DFT results

In experiments on GaSb (F-43m), the zone-centre TO phonon is 231 cm⁻¹ (zincblende, single crystal, 300 K, Raman scattering). When zinc-blende GaSb (F-43m) is calculated with PET-OMat, harmonic, on a structure that the potential relaxed and DFT didn't, the long-wavelength transverse optical (TO) phonon frequency is 212 1/cm.